Computed values

When a neutral Pd antisite on the Te site (Pd_Te) in TaPd6Te (tantalum palladium telluride) (space group P4/mmm) (32-site supercell, all Δμ = 0 relative to the elemental phases) is calculated with optB88-vdW (remark: doubtful: it includes the strain energy of another functional's geometry), the energy of formation is -0.50 eV.
We ran rVV10 on Se-site I (I_Se) (site 2 of 4) in Ta3RuSe8 (tantalum ruthenium selenide) (space group Cm) (1 out of 16) (remark: doubtful: it relaxed to a cell whose proportions differ from the given one's by over 8%) and found that its DOS within ~0.4 eV of EF is 0.384 states/eV per atom.
When Ce2CoIr3B4C2 (space group C222) is calculated with MACE-MPA-0 (machine-learned potential), the volume is 12.3 A^3/atom.
We ran DFT-HSE06 on a (100) film of LaNiCuSi2 (about 8 Å thick (on the ordered crystal's own axes), with Au for the outermost Cu) and found that its calculated band gap Eg is 0.00 eV.
When the (110) surface plane of PdAu3In intermetallic (space group Cmcm) (thickness t = 8.0 Å) is calculated with DFT-r2SCAN, the DOS within ~0.2 eV of EF is 0.352 states/eV per atom.
We ran r2SCAN+SOC on the (110) surface of IrRhZnGa (space group F-43m) (8.5 Å film) and found that its calculated band gap Eg is 0.00 eV.
When a neutral Si-on-Cr antisite in VCrFeSi (space group F-43m) (32-atom cell) is calculated with DFT-PBEsol, the DOS within ~0.4 eV of EF is 0.828 states/eV per atom and the largest local magnetic moment (spin contribution) is 0.001 μB.
We ran DFT-r2SCAN on SrAgCuGe2 (space group I-4m2) and found that its DOS within ~0.4 eV of EF is 0.316 states/eV per atom.
We ran DFT-r2SCAN on the (101) surface plane of ZrNb4Mn5 intermetallic (space group P4/mmm) (thickness t = 6.0 Å) (remark: doubtful: it includes the strain energy of another functional's geometry) and found that its surface energy σ is 2.22 J m-2.
We ran HSE12s on the (010) surface of BaSn2Te3 (space group P-1) (7.0 Å film) and found that its E_vac − E_VBM is 5.31 eV.
We ran DFT (LDA) on In-site Ge (Ge_In) in UNi4In intermetallic (space group F-43m) (1 out of 4) and found that its DOS within ~0.4 eV of EF is 1.746 states/eV per atom and its largest local magnetic moment (spin contribution) is 0.002 μB.
We ran DFT-PBEsol on a neutral Au-site vacancy (V_Au) in Sc3Au2CuZn3 intermetallic (space group P31m) (27-atom simulation cell) and found that its DOS within ~0.4 eV of EF is 0.670 states/eV per atom.
We ran DFT-PBEsol on Sn-site Ga (Ga_Sn) in BeCu2SnSe4 (beryllium copper tin selenide) (space group I-4) (1 out of 4) and found that its ΔE_sub is -0.51 eV.
When the (100) surface plane of LaPd5Ag2 intermetallic (space group I4/mmm) (thickness t = 4.2 Å) is calculated with AM05 (remark: doubtful: it includes the strain energy of another functional's geometry), the surface energy σ is 1.39 J m-2.
When a neutral Pd vacancy in HfPd3 (space group Pm-3m) (32-atom cell, Hf-rich) is calculated with DFT-r2SCAN, the energy of formation is 1.27 eV.
When a neutral Ta-site vacancy (V_Ta) (next to 14 Ta) in Ta7Mo intermetallic (space group R-3m) (Mo-rich limit, 32-atom supercell) is calculated with DFT-r2SCAN, the energy of formation is 3.60 eV.
We ran HISS on UPTe(100) surface (space group I4/mmm) (thickness t = 4.0 Å) (remark: doubtful: it includes the strain energy of another functional's geometry) and found that its surface energy σ is 0.35 J m-2.
When a neutral Al-site vacancy (V_Al) (next to 8 Al, 2 Cu and 2 Ta) in TaMoCuAl8 intermetallic (space group Cm) (33-site supercell, all Δμ = 0 relative to the elemental phases) is calculated with r2SCAN-L (remark: doubtful: it includes the strain energy of another functional's geometry), the energy of formation is 1.53 eV.
When PrPdGa intermetallic (space group Pnma) is calculated with MS0, the DOS within ~0.4 eV of EF is 1.097 states/eV per atom, the spin polarisation in the vicinity of the Fermi level is 58.76 % and the largest local magnetic moment (spin contribution) is 2.103 μB.
When double perovskite La2NiTiO6 is calculated with WC (remark: doubtful), the effective mass of electrons is 1.09 mₑ.
We ran DFT (LDA) on Sn2Si5C(010) surface (space group Cm) (thickness t = 9.6 Å) and found that its work function is 4.91 eV.
We ran DFT-PBEsol on the (100) surface plane of Fe13Si2 (iron silicide) (space group C2/m) (thickness t = 11.3 Å) and found that its DOS within ~0.2 eV of EF is 0.910 states/eV per atom, its spin polarisation in the vicinity of the Fermi level is 10.74 % and its largest local magnetic moment (spin contribution) is 2.504 μB.
We ran DFT-PBEsol on the (100) surface plane of NbMoN (niobium molybdenum nitride) (space group P4/nmm) (thickness t = 12.3 Å) and found that its work function is 3.87 eV.
When TiWPt2Al4 intermetallic (space group Pmm2) is calculated with DFT-HSE06, the DOS within ~0.4 eV of EF is 0.370 states/eV per atom.